DFT results

| compound | symmetry | experimental value | theory | result |
|---|---|---|---|---|
| Nb6ReAl | Pm-3, No. 200 | - | r2SCAN | density 9.257 g/cm³; mean distance to the nearest neighbour 2.617 Å; lattice constant a 5.171 Å; mean distance from the Re site to its 12 nearest neighbours 2.877 Å |
| Pb2S3 | C2/m, No. 12 | - | r2SCAN+rVV10 | density 6.304 g/cm³; mean distance to the nearest neighbour 2.565 Å; lattice constant a 7.507 Å; lattice constant b 4.272 Å; lattice constant c 8.905 Å; β of the conventional cell 109.6 ° |
| Sb2Se3 | R-3c, No. 167 | Sb2Se3 (Pnma): density = 5.81 g/cm³ (300 K) | r2SCAN | density 5.124 g/cm³; mean distance to the nearest neighbour 2.741 Å; lattice constant a 7.510 Å; lattice constant c 19.13 Å; mean distance from the Sb site to its 6 nearest neighbours 2.910 Å |
| Sc3AlGeO8 | Cm | - | r2SCAN | density 4.103 g/cm³; mean distance to the nearest neighbour 1.929 Å; lattice constant a 11.77 Å; lattice constant b 3.019 Å; lattice constant c 9.888 Å; β of the conventional cell 123.3 ° |
| IrOI2 | Immm, No. 71 | - | r2SCAN+D3(BJ) | density 7.807 g/cm³; mean distance to the nearest neighbour 2.304 Å; lattice constant a 3.795 Å; lattice constant b 3.999 Å; lattice constant c 12.95 Å; mean distance from the Ir site to its 2 nearest neighbours 1.897 Å |
| Zr4Ta4SiGe3 | Amm2 | - | r2SCAN | density 9.976 g/cm³; mean distance to the nearest neighbour 2.766 Å; lattice constant a 5.465 Å; lattice constant b 5.465 Å; lattice constant c 14.88 Å; mean distance from Ge to its 9 nearest neighbours 2.797 Å |
| HgZn2Se3 | Imm2, No. 44 | - | r2SCAN | density 6.354 g/cm³; mean distance to the nearest neighbour 2.486 Å; lattice constant a 4.101 Å; lattice constant b 12.35 Å; lattice constant c 5.863 Å; mean distance from the Se site to its 4 nearest neighbours 2.528 Å |
| SrAgPdSi2 | I-4m2, No. 119 | - | r2SCAN | density 6.189 g/cm³; mean distance to the nearest neighbour 2.638 Å; lattice constant a 4.370 Å; lattice constant c 10.06 Å; mean distance from the Pd site to its 4 nearest neighbours 2.555 Å |
| Pt3Ir3GeSi2 | P-62m, No. 189 | - | r2SCAN | density 16.35 g/cm³; mean distance to the nearest neighbour 2.402 Å; lattice constant a 6.303 Å; lattice constant c 3.810 Å; mean distance from the Ir site to its 11 nearest neighbours 2.790 Å |
| MgCdZnTe3 | Imm2, No. 44 | - | r2SCAN | density 4.986 g/cm³; mean distance to the nearest neighbour 2.738 Å; lattice constant a 4.494 Å; lattice constant b 4.503 Å; lattice constant c 19.25 Å; mean distance from the Te site to its 4 nearest neighbours 2.764 Å |
| NaHSe | R3m, No. 160 | - | PBEsol | density 3.023 g/cm³; mean distance to the nearest neighbour 1.886 Å; lattice constant a 4.622 Å; lattice constant c 9.170 Å; mean distance from the Na site to its 3 nearest neighbours 2.671 Å |
| BSe | P-3m1, No. 164 | - | r2SCAN+rVV10 | density 4.524 g/cm³; mean distance to the nearest neighbour 1.888 Å; lattice constant a 3.258 Å; lattice constant c 7.169 Å; shortest distance from B to another atom 1.682 Å |
| InAlMo2O8 | P-3m1, No. 164 | - | r2SCAN | density 3.952 g/cm³; mean distance to the nearest neighbour 1.864 Å; lattice constant a 5.574 Å; lattice constant c 7.212 Å; mean distance from the In site to its 12 nearest neighbours 3.074 Å |
| Ti4CuInN2 | P-6m2, No. 187 | - | r2SCAN | density 6.188 g/cm³; mean distance to the nearest neighbour 2.270 Å; lattice constant a 3.027 Å; lattice constant c 13.45 Å; mean distance from the In site to its 12 nearest neighbours 2.998 Å |
| ZnMg3SeTeS2 | Pmm2 | - | r2SCAN | density 3.385 g/cm³; mean distance to the nearest neighbour 2.476 Å; lattice constant a 4.155 Å; lattice constant b 8.360 Å; lattice constant c 5.776 Å; mean distance from Te to its 4 nearest neighbours 2.734 Å |
| Sr4SeS2Te | Pmmm, No. 47 | - | HSE06 | density 4.165 g/cm³; mean distance to the nearest neighbour 3.098 Å; lattice constant a 4.428 Å; lattice constant b 6.294 Å; lattice constant c 8.884 Å; mean distance from the Sr site to its 6 nearest neighbours 3.140 Å |